{"formula": "K at the Σ9 symmetric tilt grain boundary with [1-10] tilt axis and (221) habit plane in fcc Au", "case": "substitutional at an Au site 0.6 Å from the GB plane, one solute per 0.77 nm²", "xc": "r²SCAN", "remark": "this method missed its lab check", "impurity segregation energy with respect to the substitutional position in bulk Au (negative = attractive) [eV]": -0.13}